Computed values

the gas-phase dissociative ionization e⁻ + Si(O)Me2 → SiMe2 + O⁺ + 2 e⁻ was studied in B2GP-PLYP-D3(BJ)//ωB97X-D3(BJ) (remark: not checked against measurements), where its thermochemical threshold energy at 0 K equals 20.25 eV.
Within r2SCAN + T-matrix and Boltzmann transport, interstitial O in cubic BAs (space group F-43m) (neutral, 1e20 defects/cm³) (remark: this method missed its lab check; rough, as an atom is too loosely held to be harmonic) is found to have a mean phonon-defect scattering rate from the force-constant change alone (1.5 THz) of 0.072 ns⁻¹, a mean phonon-defect scattering rate from the force-constant change alone (2 THz) of 1.7 ns⁻¹, a mean phonon-defect scattering rate from the force-constant change alone (3 THz) of 12 ns⁻¹, a mean phonon-defect scattering rate from the force-constant change alone (4 THz) of 22 ns⁻¹, a mean phonon-defect scattering rate from the force-constant change alone (6 THz) of 38 ns⁻¹ and a mean phonon-defect scattering rate from the force-constant change alone (8 THz) of 34 ns⁻¹.
The reaction Al-N + H2O → Al-OH + H-N of one molecule with one Al-N bond in a-Al3O3N (at one 1.89 Å bond picked as typical, with the attacked Al bonded to 2 O and 2 N, and the leaving N to 4 Al at angles of 95°, 105° and 127° to the bond) was studied in r2SCAN on r2SCAN+rVV10 geometries (remark: the same calculation in r2SCAN+rVV10 missed its lab check on reaction energies; a learned potential made the glass; other bonds change too; the search is unsure in glasses with a metal; the molecule falls apart with no barrier; the attacked bond doesn't fully break), where its reaction energy (from the free gas and the empty glass, negative if favourable) equals 0.71 eV.
Within DFT-r2SCAN, a Zn atom (neighbours O at 1.88, 1.95, 1.99 and 2.00 Å; nearest metal Zn at 2.70 Å; 3.9 Å from the defect) at interstitial H (charge +1; as a hydroxyl; nearest metals Zn at 2.5 Å, In at 2.6 Å, Ga at 2.7 Å, In at 2.8 Å and Zn at 2.9 Å) in amorphous phase of In-Ga-Zn-O with 1:1:4 cation stoichiometry (remark: such values missed their lab check; a learned potential made the glass) is found to have a quadrupole coupling C_Q of ⁶⁷Zn of -14.4 MHz and a field-gradient asymmetry η of 0.37.
Within DFT (LDA), wurtzite Al0.67Sc0.33N alloyed with Y at 4.17% of the cation sites (stress-free, one quasi-random Al30Sc16Y2N48 cell) (remark: not checked against measurements) is found to have a lattice constant a of 3.281 Å and a lattice constant c of 4.914 Å.
H2O adsorbed on a full inhibitor layer of HCOOH (bound by HCOOH + NH2* → CHO2* + NH3; 4.3 per nm²) on amorphous Si3N4 film surface with NH2 and NH site densities of 4.3 and 4.3 nm⁻², respectively (1.16 nm² cell, gas at 10 Pa) was studied in transition-state theory on HSE06-D3(BJ)//r2SCAN+rVV10 (remark: r2SCAN+rVV10 missed its lab check on layers' densities and losses; one patch of a glass that a learned potential made; the slab has a lower form), where its log10 of the equilibrium fractional coverage by the intact molecule, ignoring reactions (250 °C) equals -7.4.
Within r2SCAN+rVV10, NH3 adsorbed on bare wurtzite-phase ZnO(10-10) (coverage 0.75 per nm², intact) is found to have a deformation energy of the surface of 0.30 eV, a deformation energy of the adsorbate of 0.02 eV, an interaction energy of the deformed adsorbate and surface of -1.78 eV, a nonlocal dispersion term of the adsorption energy of -0.13 eV, a zero-point energy change on adsorption of 0.12 eV and a highest harmonic wavenumber of the adsorbate of 3579 cm-1.
Within DFT-HSE06, an interstitial H atom near the interface of Al0.25Ga0.75N strained in-plane to GaN(0001) (0.1 Å into the Al0.25Ga0.75N from interface 2, the N face, (000-1), of GaN against Al0.25Ga0.75N, bonded to 1 Ga + 1 N at charge +1, bonded to 1 Al + 2 Ga at charge -1) (remark: one site in one model; this method missed its lab check; includes rebonding) is found to have a mass-weighted displacement ΔQ between the charge states (+1/-1) of 8.7 amu^½ Å.